First-principles data

compound	space group	case	functional	remark	result
Mg6ZnO7	C2/m	-1% biaxial strain in the (100) plane	rigid-ion Morse (force field)	-	strain energy E_s 2.086 meV per atom; mean in-plane stress (negative in compression) -3.605 GPa
Sn2SSe	Pmm2	-2% biaxial strain in the (001) plane	PBE+rVV10L	-	strain energy E_s 6.903 meV per atom; mean in-plane stress (negative in compression) -2.148 GPa
NaCrTeS4	P2/m	-4.5% uniaxial strain along [010]	SevenNet-0 (machine-learned potential)	-	strain energy E_s 6.539 meV per atom; longitudinal stress in uniaxial tension (+) or compression (−) -1.952 GPa
Fe3Co4PtPd4	Pmm2	-0.75% biaxial strain in the (010) plane	MACE-MPA-0 (machine-learned potential)	-	strain energy E_s 1.146 meV per atom; mean in-plane stress (negative in compression) -1.852 GPa
ScIn2YN4	P3m1	-3% biaxial strain in the (11-20) plane	r²SCAN	-	strain energy E_s 12.14 meV per atom; mean in-plane stress (negative in compression) -3.581 GPa
10H-ZnS	P6_3mc	+1.6% biaxial strain in the (0001) plane	Stillinger-Weber (force field)	-	strain energy E_s 2.920 meV per atom; mean in-plane stress (negative in compression) 1.477 GPa
Ti5RuAlC3	R3m	+3% uniaxial strain along [0001], other dimensions held	MACE-MPA-0 (machine-learned potential)	-	strain energy E_s 10.29 meV per atom; longitudinal stress in uniaxial tension (+) or compression (−) 8.521 GPa
Ba2SrTi3O9	P4mm	+3% biaxial strain in the (100) plane	MACE-MPA-0 (machine-learned potential)	-	strain energy E_s 11.87 meV per atom; mean in-plane stress (negative in compression) 4.430 GPa
TiNbO4	Cmmm	+3% shear strain between [001] and [010]	SevenNet-l3i5 (machine-learned potential)	-	strain energy E_s 2.780 meV per atom; stress in shear 2.575 GPa
SnGeSi6O16	C2	+2% biaxial strain in the (010) plane	PET-OMat-S (machine-learned potential)	-	strain energy E_s 1.640 meV per atom; mean in-plane stress (negative in compression) 0.801 GPa
Hf3P2S3	P-62m	+3.6% uniaxial strain along [11-20]	PBEsol	doubtful	strain energy E_s 14.16 meV per atom
HfZrTi2W8	P3m1	+2.4% biaxial strain in the (0001) plane	PET-MAD-S 1.6 (machine-learned potential)	-	strain energy E_s 21.54 meV per atom; mean in-plane stress (negative in compression) 7.961 GPa